Calculations on the reactant-side minimum of the gas-phase protolysis Cu(acetylacetonate)2 + CH3CH(CH3)OH → Cu(CH3CH(CH3)O)(acetylacetonate) + acetylacetone (doublet; Hacac: acetylacetone (enol), acac: acetylacetonate) with ωB97M-V//ωB97X-D3(BJ) (remark: not checked against measurements) yield a ΔH(298 K) relative to separated reactants of -40.4 kJ/mol. With DFT (r2SCAN), we obtain for a Ru_In center in ZB InP (total magnetization (μB): 1 for q = 0, 2 for q = -1) (remark: one charge would lose its carrier to a band; such energies were too low in their lab check) a vertical excitation energy from the defect level to the CBM, initial charge state -1 of 0.09 eV and a vertical optical emission energy, defect to valence band, charge -1 before capture of 0.94 eV. With HSE06 ΔSCF on r2SCAN+rVV10 geometries, we obtain for a surface Hf atom (bonded to 6 O, and to N of the adsorbate; 1.4 Å below the adsorbate-free surface's top heavy atom; one of 2 alike) beside intact adsorbed benzotriazole on pristine monoclinic HfO2(-111) (adsorbed at an areal density of 0.76/nm²) (remark: its lab check passed, but had no case like this; at best metastable, as a reacted form is lower; less sure for a transition metal in a compound) a Hf 4f7/2 relative binding energy (substrate line set to zero) of 0.14 eV. Calculations on a bilayer of GaSe-type Ga2SeTe (Te-Ga-Ga-Se from the bottom) on ZrSe2 in AbC BccB stacking (registry given bottom first, anions in caps, strained to a shared lattice constant a) with HSE06-D3(BJ) on r2SCAN+rVV10 geometries (remark: not checked against measurements) yield an electrostatic potential jump from the vacuum below to the vacuum above of -295.7 mV. Calculations on Zr on Si's site next to interstitial Cu in alpha-quartz SiO2 (P3221) (in its lowest form at each charge) with hybrid DFT (HSE06) (remark: the supercell may bias an open shell's anisotropy; not checked against measurements) yield a ΔE_f (q = +2, E_F = E_VBM) at a hydrostatic volume change ΔV/V_0 = -1.5% of 44 meV, a ΔE_f (q = +2, E_F = E_VBM) at a hydrostatic volume change ΔV/V_0 = +1.5% of -30 meV, a formation energy at -2% (001) biaxial strain relative to the unstrained crystal, charge state +2, Fermi level at the valence band maximum of 182 meV, a formation energy at +2% (001) biaxial strain relative to the unstrained crystal, charge state +2, Fermi level at the valence band maximum of -103 meV, a formation enthalpy change of the defect in charge state +2 with uniaxial loading along [100] to -1% strain, preferred orientation, Fermi energy at the valence-band edge of -28 meV and a formation enthalpy change of the defect in charge state +2 with uniaxial loading along [100] to +1% strain, preferred orientation, Fermi energy at the valence-band edge of -92 meV. Calculations on an O atom (bonded to 2 In and 2 Ga; 3.61 Å from the defect) at an O vacancy (charge 0; the missing O was bonded to 2 In and 2 Ga; nearest metals In at 1.8 Å, Ga at 1.8 Å, In at 2.1 Å, Ga at 2.3 Å and Ga at 3.7 Å) in amorphous indium gallium oxide with an atomic In:Ga ratio of 2:1 with LAK on r2SCAN geometries (remark: such values missed their lab check; a learned potential made the glass; the sign means little, as η is near 1) yield a nuclear quadrupole coupling constant C_Q of ¹⁷O of 3.66 MHz. Calculations on a Zn monomer on Pd(111) with DFT (PBEsol) yield an adatom–Pd bond length (shortest) at the lowest-barrier diffusion transition state of 2.39 Å, a saddle-point height over the outermost atom of the clean surface, lowest-energy hopping path of 1.86 Å, a Bader charge at the saddle point of the lowest-barrier hop of 0.40 e and a magnitude of the Hirshfeld atomic spin population N↑ − N↓ of the adatom at the easiest hop's saddle point of 0.00 μ_B. Calculations on an added nitrogen atom in amorphous Ru80P20 (in one cell, at the highest saddle of the easiest endless path, with nearby atoms Ru 1.92, Ru 1.92, Ru 1.99, Ru 2.31, Ru 2.45 Å away) with DFT (r2SCAN) (remark: a learned potential made the glass) yield a magnitude of the imaginary mode of N in a rigid host, lowest of three modes of 253 cm⁻¹, a middle of the three N normal-mode frequencies in a rigid host of 603 cm⁻¹ and a highest of the three N vibrational frequencies with host atoms fixed of 646 cm⁻¹. With r2SCAN+rVV10//rev-vdW-DF2, we obtain for the elementary step SiH2Cl2* → SiHCl2* + H* on RuSi(110) (CsCl structure, Ru/Si termination) precovered with 12.3 O nm⁻² (periodic surface cell of 0.97 square nanometres) (remark: the same calculation in rev-vdW-DF2 missed its lab check on clean surfaces' barriers; the surface itself rearranges; it may split as it lands; the layer has a lower arrangement that the search missed; the search may have missed a lower arrangement of the layer; may include a further rebuilding of the surface; no saddle, and the path may rise further; the top lies below the separated reactants or products) a top of the proposed energy profile, referenced to the adsorbed reactant of 0.17 eV. Calculations on Nb on Zr's site next to Sr on Zr's site in monoclinic ZrO2 (P21/c) (in its lowest form at each charge) with DFT (r2SCAN) (remark: its two charges lie on unlike sites or axes; not checked against measurements) yield a trap level E_t − E_v (-1/-2) of 3.59 eV, a linear pressure coefficient of ε(-1/-2) − E_VBM of 12 meV/GPa and a pressure derivative of the (-1/-2) level depth below the conduction-band minimum of -12 meV/GPa. With r2SCAN on HSE06 geometries, we obtain for an Ag_Ga center in β-Ga2O3 (C2/m, monoclinic) (charge +1, spin 1/2, on the Ga site with 6 O at a mean 2.00 Å, about C1 symmetry, nucleus: Ga with 4 O at 1.83 to 1.85 Å, 1.85 Å from the atom with the most spin) a ⁶⁹Ga nuclear quadrupole coupling eQV_zz/h of 12.5 MHz and a Voronoi spin population of the atom of 0.001 electrons. Calculations on an N atom (bonded to 2 C and Zr; one of 2 alike) of intact adsorbed Zr(NMe2)4 on clean NiSi(010) (Pnma setting, b the shortest axis) (adsorbed at an areal density of 0.44/nm²) with PBEsol ΔSCF on r2SCAN+rVV10 geometries (remark: its lab check passed, but had no case like this; the thin slab distorts; the surface is metastable, as it has a lower form; partly dissociated, with a bond stretched by over 18%) yield a N 1s BE (vs. E_F, one-point calibration to experiment) of 398.16 eV. With hybrid DFT (HSE06), we obtain for Si on Al's site next to Si on Al's site in α-Al2O3 (R-3c) (charge +1, spin 1/2, about C1 symmetry, nucleus: Si with 6 O at 1.70 to 1.89 Å, part of the defect, 3.77 Å from the atom with the most spin) (remark: this charge is never the stable one; the isotropic part lacks core polarization) a ²⁹Si HFC A_xx (principal value of smallest magnitude) of -27.0 MHz, a ²⁹Si A-tensor principal component of second-largest magnitude of -27.5 MHz and a largest-magnitude principal component of A(²⁹Si) of -30.8 MHz. Calculations on a surface Rh atom (bonded to 9 Rh, and to Co of the adsorbate; level with the adsorbate-free surface's top heavy atom; one of 3 alike) beside the adsorbed product of the step Co(C5H5)(CO)* → Co(C5H5)* + CO* (earlier: CoCp(CO)2 dissociates at its bond to CO) on clean Rh(111) (adsorbed at an areal density of 1.01/nm²) with RPBE ΔSCF on r2SCAN+rVV10 geometries (remark: its lab check passed, but had no case like this; may be in another magnetic state; the product may have lower forms) yield a Rh 3d5/2 BE (vs. E_F, one-point calibration to experiment) of 306.95 eV and a Rh 3d5/2 relative binding energy (substrate line set to zero) of -0.27 eV. With DFT (r2SCAN), we obtain for a Zn atom (bonded to 4 O; to 5 O without the defect; 2.29 Å from the defect) at an O vacancy (charge 0; the missing O was bonded to 1 In and 3 Zn; nearest metals In at 1.9 Å, Zn at 2.0 Å, Zn at 2.3 Å, Zn at 2.4 Å and In at 2.9 Å) in amorphous indium zinc oxide with an atomic In:Zn ratio of 1:1 (remark: such values missed their lab check; a learned potential made the glass; it may ionize in a larger cell) a ⁶⁷Zn C_Q of 28.7 MHz and a quadrupolar asymmetry parameter η_Q of 0.80. With ωB97X-D3(BJ), we obtain for the gas-phase addition W((CH3)3CN)2(N(CH3)2)2 + HCl → W((CH3)3CNH)((CH3)3CN)(N(CH3)2)2Cl an activation entropy ΔS‡ at 298 K and 1 bar for the singlet pathway from isolated reactants of -157.3 J/(mol K) and a ZPE correction to the singlet barrier height measured from the isolated reactants of 2.1 kJ/mol. With r2SCAN molecular dynamics, we obtain for the recoil ejection of H from the surface of Si(100)(2×1) with every dimer capped by NH2 on one atom and H on the other, the NH2 groups all on the same side of the row (T = 0 K, cell area A = 1.18 nm², E_recoil = 3.684 eV, outward and ⊥ surface, H bound to 1 surface Si, height −0.89 Å relative to the topmost atom, single trajectory) a ΔE_pot at 2.14 fs of 1.05 eV, a ΔE_pot at 4.89 fs of 2.37 eV, a ΔE_pot at 8.94 fs of 3.04 eV and a ΔE_pot at 14.64 fs of 3.32 eV. With r2SCAN+rVV10, we obtain for one H2O molecule on free-standing monolayer h-BN with a triangular 16-atom hole (ten B and six N) whose 12 rim atoms are replaced by O (TS geometry for translocation, relaxed defect not the same on both sides, one termed the upper side) a highest harmonic vibrational frequency of the guest (sheet fixed) of 3859 cm⁻¹, a harmonic vib. freq. of the guest (2nd highest, frozen host) of 3764 cm⁻¹, a 3rd highest harmonic normal-mode frequency of the guest with all host atoms frozen of 1620 cm⁻¹, a 4th highest normal-mode frequency of the guest in the harmonic, frozen-sheet approximation of 451 cm⁻¹, a 5th highest normal-mode frequency of the guest in the harmonic, frozen-sheet approximation of 401 cm⁻¹ and a 6th highest normal-mode frequency of the guest in the harmonic, frozen-sheet approximation of 320 cm⁻¹. With DFT (PBEsol), we obtain for Ti-substituted Pca2₁ Hf0.25Zr0.75O2, 3.12% of cation sites (fully relaxed, single Zr24Hf7TiO64 SQS) (remark: not checked against measurements) a one third of the trace of the optical dielectric tensor of 5.50. With DFT (r2SCAN), we obtain for the recoil ejection of Cu from the surface of (111)-oriented copper with 18.2 × 10¹⁴ hydrogen atoms/cm² added to its bare surface (outward normal recoil of Cu (9 Cu-Cu, 3 Cu-H surface bonds, depth 0.85 Å below the top atom), cell area 0.66 nm², 0 K) a mean Cu-Cu bond length between it and the surface before the kick of 2.54 Å, a mean Cu–H anchoring bond length, pre-kick of 1.69 Å, a pre-recoil Bader charge Q_B of the Cu that receives the kick of 0.25 e, a mean partial charge from Bader analysis on the copper attached to it before momentum transfer of 0.16 e and a mean partial charge from Bader analysis on the hydrogen attached to it before momentum transfer of -0.23 e. Calculations on the Be_Si–Ti_Si center in 4H-SiC (P63mc, hexagonal) (minimum-energy configuration at every charge state) with hybrid DFT (HSE06) (remark: not checked against measurements) yield a trap level E_t − E_v (-1/-2) of 1.08 eV, a linear pressure coefficient of ε(-1/-2) − E_VBM of -3 meV/GPa and a pressure derivative of the (-1/-2) level depth below the conduction-band minimum of 5 meV/GPa. With DFT (r2SCAN), we obtain for NiAl3 (Pnma, orthorhombic) (Fe3C type, c < a < b setting, sheared along [001] on (010) with all other stresses zero) a d(Al–Al) (most elongated Al–Al bond, shear strain γ = 0%) of 2.866 Å, a d(Al–Al) (most elongated Al–Al bond, shear strain γ = 1.4%) of 2.883 Å, a d(Al–Al) (most elongated Al–Al bond, shear strain γ = 3.5%) of 2.917 Å, a d(Al–Al) (most elongated Al–Al bond, shear strain γ = 7%) of 2.986 Å, a d(Al–Al) (most elongated Al–Al bond, shear strain γ = 10.5%) of 3.079 Å and a d(Al–Al) (most elongated Al–Al bond, shear strain γ = 14%) of 3.198 Å. With DFT (r2SCAN), we obtain for a N_i center in Mo3Si (Pm-3n, cubic) (NH3/H2 atmosphere at 1 bar per gas, in the absence of compound formation) (remark: not checked against measurements) a log10 of the equilibrium concentration of dissolved N in atoms per host atom at 100 °C of -39.0, a log10 of the equilibrium concentration of dissolved N in atoms per host atom at 400 °C of -20.8 and a log10 of the equilibrium concentration of dissolved N in atoms per host atom at 800 °C of -12.1. Calculations on the reaction AlCl3* → AlCl2* + Cl* on Al-terminated θ-CuAl2(001) precovered with 1.1 iPr-amd per nm² (1.83 nm² cell, iPr-amd: N,N'-diisopropylacetamidinate) with optB88-vdW//rev-vdW-DF2 (remark: the same calculation in rev-vdW-DF2 missed its lab check on clean surfaces' barriers) yield a forward activation barrier from the adsorbed reactant of 0.26 eV and an apparent activation barrier, referenced to the gas-phase reactant of -1.90 eV.